Calculated properties

Task: estimate the r2SCAN+rVV10 result for monolayer CuInP2Se6 in the CuInP2S6 structure (at -2% biaxial strain, uniform polarization reversal at fixed lattice, starting with the dipole pointing up, s is the path length over all atoms) (remark: not checked against measurements).
Answer: vertical position of the mobile cation relative to the layer centre (positive up) at s = 0.36 Å 0.94 Å, vertical position of the mobile cation relative to the layer centre (positive up) at s = 0.74 Å 0.60 Å, vertical position of the mobile cation relative to the layer centre (positive up) at s = 1.05 Å 0.33 Å, vertical position of the mobile cation relative to the layer centre (positive up) at s = 1.47 Å 0.03 Å, vertical position of the mobile cation relative to the layer centre (positive up) at s = 1.69 Å 0.05 Å and vertical position of the mobile cation relative to the layer centre (positive up) at s = 1.94 Å 0.00 Å